First-principles data

crystal & symmetry & functional & magnetic moment [Bohr magnetons per atom] \\
\hline
trigonal CrWCl6 & P-31m & r2SCAN+U+rVV10 & 0.0 \\
RbCaRh4SiP3 & I4/mmm & r²SCAN & 0.0 \\
orthorhombic Bi2CuO2I3 & C2221 & r2SCAN+rVV10 & 0.0 \\
cubic VBr4 & P-43m & r2SCAN+U+rVV10 & 0.0 \\
monoclinic BaCuTeO4 & Cc & r2SCAN+rVV10 & 0.0 \\
CuMnFeO4 & Imma & r2SCAN+U & 0.3 \\
orthorhombic Ta4VO4 & Cmmm & GGA-PBE & 0.1 \\
KFeBr4 & I-4 & r2SCAN+U & 0.0 \\